Calculated properties

A Pt(i) center in quartz (SiO2) (P3221) (net spin 0 μB at charge 0 and 1 μB at charge -1) was studied in DD-r2SCAN (remark: one charge is never the lowest (negative U); one vibration describes it poorly; such values missed their lab check), where its Huang–Rhys factor on the q = 0 potential energy surface, starting from the q = -1 structure equals 130, its effective phonon energy ħΩ in charge state 0, along the 0/-1 configuration coordinate equals 14 meV, its Huang–Rhys factor on the q = -1 potential energy surface, starting from the q = 0 structure equals 170, its effective phonon energy ħΩ in charge state -1, along the 0/-1 configuration coordinate equals 12 meV and its emission FWHM at 0 K for hole capture in charge state -1 equals 0.54 eV.
Within r2SCAN+rVV10 with PBEsol's Born charges and ε∞, TiO2 (rutile phase, 8-f.u. supercell, 1 Ti replaced with C) (stress-free, space group Cm, the ideal rutile cell's axes a ≤ b, single domain at 0 K and fixed strain) (remark: this method missed its lab check; the cell is polar, so this may be a frozen ferroelectric's response; undoped rutile TiO2 comes out much too soft) is found to have an average static permittivity ⟨εs⟩ of 75.0, an a-axis static dielectric constant of 65.2, a static relative permittivity along the b axis of 66.6 and a static permittivity parallel to the c axis of 93.3.
Within hybrid DFT (HSE06), an O(i) center in HfO2 (Pca21) (charge -1, spin 1/2, about C1 symmetry) (remark: this charge is never the stable one; the electron may be partly the host's own) is found to have a net unpaired spin on all hafnium atoms combined of -0.01 electrons and a net unpaired spin on all oxygen atoms combined of 1.01 electrons.
One impact of a neutral 4 eV Xe atom on bare Pt(111) (incident at 45° from the normal, on a line that passes 0.88 Å from Pt at the top and 1.29 Å from Pt at the top, slab at 0 K, depths below the host's highest atom, negative above it) was studied in r2SCAN molecular dynamics (remark: one trajectory, not a mean), where its Ek(projectile) at t = 1.3 fs equals 4.07 eV, its Ek(projectile) at t = 27.2 fs equals 4.10 eV, its Ek(projectile) at t = 53.6 fs equals 4.12 eV, its Ek(projectile) at t = 80.2 fs equals 3.99 eV, its Ek(projectile) at t = 107.6 fs equals 3.50 eV and its Ek(projectile) at t = 137.2 fs equals 2.31 eV.
the Σ41 (443)[1-10] symmetric tilt grain boundary in bcc Ta was studied in DFT-PBEsol (remark: not checked against measurements; may depend on the cell's size), where its separation energy equals 4.48 J/m^2.
the aqueous conversion of [Ta(HPO4)(OH)3(H2O)2] (octahedral, singlet, ligand bound by 1 phosphoryl O, protonated at phosphoryl O) to [Ta(H2PO4)(OH)4(H2O)] (octahedral, singlet, ligand bound by 1 phosphoryl O, protonated at phosphoryl O ×2) (balanced by liquid water; ligand, in any protonation state: phosphate) was studied in ωB97M-V/SMD//B3LYP-D4 with 12 explicit outer waters and a learned potential's vibrations (remark: not checked against measurements; unsure by about 10 kJ/mol), where its ΔG° at 25 °C equals 16.0 kJ mol⁻¹.
the Cs–Ta pair (neutral atoms, isolated) (lowest electronic state found, relative to the separate atoms) was studied in scalar-relativistic PBE0 (remark: not checked against measurements), where its interaction potential at an internuclear distance of 0.4 Å equals 8522.7 eV, its interaction potential at an internuclear distance of 0.45 Å equals 5889.7 eV, its interaction potential at an internuclear distance of 0.5 Å equals 4209.4 eV, its interaction potential at an internuclear distance of 0.6 Å equals 2309.1 eV, its interaction potential at an internuclear distance of 0.7 Å equals 1325.6 eV and its interaction potential at an internuclear distance of 0.8 Å equals 788.7 eV.
Within RPBE on rescaled rev-vdW-DF2 geometries, Al/Ni-terminated NiAl(110) with one Al atom 2.1 Å below the surface replaced by Ti (remark: the same calculation in rev-vdW-DF2 missed its lab check on pure metals) is found to have a ΔE_sub (Ti from Ti(s), Al to Al(s)) of 0.21 eV and an E_seg (vs. equivalent site 4.2 Å deep, negative when this site is preferred) of -0.21 eV.
Cl abstraction from adsorbed SiCl2OC(CH3)(CHC(CH3)(O)), giving SiClOC(CH3)(CHC(CH3)(O))* + Cl*, on Co/Si-terminated CoSi(100) was studied in optB88-vdW//rev-vdW-DF2 (remark: the same calculation in rev-vdW-DF2 missed its lab check; the top lies below the separated reactants or products), where its ETS − EIS, with the adsorbed reactant as initial state equals 0.36 eV.
Within ωB97X-D3(BJ), the transition state of the gas-phase protolysis Mo(CH2CHCH2)Cp(CO)2 + HCl → Mo(CH2CHCH2)Cl(CO)2 + CpH (singlet path) is found to have a modulus of the imaginary frequency ω‡ of 264 cm⁻¹ and a Hirshfeld fragment charge (first reactant) of 0.49 e.
Within DFT (r2SCAN), an In atom (with a share of the trapped electrons; neighbours O at 2.09, 2.11, 2.18 and 2.39 Å; nearest metal In at 2.68 Å; 4.05 Å from the defect) at interstitial H (charge -1; as a hydroxyl; nearest metals Ga at 2.5 Å, Zn at 2.7 Å, In at 3.0 Å, In at 3.2 Å and Zn at 3.6 Å) in InGaZnO4 in the amorphous state (remark: a learned potential made the glass; metals trap two of the electrons, and in HSE06 such forms are almost never as stable as charge +1; includes a lasting rearrangement of the glass) is found to have a Δns in the atomic sphere relative to the same atom without the defect of 0.13.
Within DFT (r2SCAN), SiC (F-43m) (in tension along [100], other stresses relaxed) is found to have an ε_trans along [010] at ε_axial = +1% of -0.2 %, an ε_trans along [010] at ε_axial = +2.5% of -0.6 %, an ε_trans along [010] at ε_axial = +5% of -1.0 %, an ε_trans along [010] at ε_axial = +7.5% of -1.4 %, an ε_trans along [010] at ε_axial = +10% of -1.7 % and an ε_trans along [010] at ε_axial = +12.5% of -2.0 %.